r2SCAN gives a Ti atom occupying a Hf lattice site in Hf<sub>2</sub>CoAl<sub>8</sub> in #123 (1 in 8) a substitution energy E<sub>sub</sub> of 0.1 eV. r2SCAN predicts that a vanadium atom occupying a Sn lattice site in Ca<sub>2</sub>SnO<sub>4</sub> in #55 (1 in 4) has a substitution energy E<sub>sub</sub> of -2.1 eV.